Calculated properties

Within r2SCAN+rVV10, a 5-atom Ni cluster on Ag(111) (lowest flat-lying form) is found to have a closest Ni···Ni contact within the cluster of 2.30 Å, a d_min to surface Ag of 2.55 Å, a Q_Bader of the cluster of 0.23 e, a total Hirshfeld spin moment of the cluster of 4.5 μ_B and an adhesion energy relative to the free cluster frozen in its supported geometry (positive = bound) of 6.90 eV.
a 4-atom nickel nucleus on the clean ZrN(100) surface (lowest flat-lying form) was studied in r2SCAN+rVV10 (remark: the flat form isn't level), where its closest Ni···Ni contact within the cluster equals 2.26 Å, its d_min to surface N equals 1.85 Å, its Q_Bader of the cluster equals -1.09 e, its total Hirshfeld spin moment of the cluster equals 1.7 μ_B and its adhesion energy relative to the free cluster frozen in its supported geometry (positive = bound) equals 8.58 eV.